compound; case; theory; remark; result
a bilayer of α-In2Se3-type Ga2S3 (fourfold side up) on α-In2Se3-type Ga2S3 (fourfold side down) with its upper layer shifted 1/6 of the cell's long diagonal from AbBcA AcBbA stacking; sites lettered from the bottom, anions in capitals, AbBcA BaCcB is at 1/3; r2SCAN+rVV10; not checked against measurements; "energy relative to AbBcA BaCcB stacking 41.02 meV per unit cell; interlayer spacing between the facing atomic planes 3.439 Å; electrostatic potential step (vacuum above minus below) 16.7 mV"
a bilayer of α-In2Se3 (fourfold side up) on α-In2Se3 (fourfold side down) in AbBcA AcBbA stacking; at -4% biaxial strain, sites lettered from the bottom, anions in capitals; r2SCAN+rVV10; "not checked against measurements; a layer's own planes slip at some shifts, so it may keep its form only by symmetry"; "energy relative to AbBcA BaCcB stacking 82.10 meV per unit cell; interlayer spacing between the facing atomic planes 3.840 Å"